- vacuum-separated ZrO2 (001) slab containing 6 cation planes and constructed from the tetragonal structure (space group P42/nmc), pristine surface, indexed using lattice parameters 3.6, 3.6 and 5.2 Å: one-shot HSE06 on r2SCAN+rVV10 orbitals and geometries (remark: this method missed its lab check; the k-mesh can miss a band edge) ionisation energy (from the bulk band edge, mean of both faces) 8.84 eV
- slab model of the orthorhombic Pca21 HfO2 (111) surface (free-standing, 5 cation layers), bulk P along [001], NH-substituted surfaces (4 O replaced per 45 Å² on each): one-shot HSE06 on r2SCAN+rVV10 orbitals and geometries (remark: this method missed its lab check; sensitive to the arrangement of H; the k-mesh can miss a band edge) ionisation energy (from the bulk band edge, polarization's positive face) 5.55 eV, ionisation energy (from the bulk band edge, polarization's negative face) 7.17 eV